According to LDA, a (110)-oriented Al2MoW surface (P4mm) (6.8 Å film) (remark: doubtful: it includes the strain energy of another functional's geometry) has a surface energy σ of 2.2 J/m².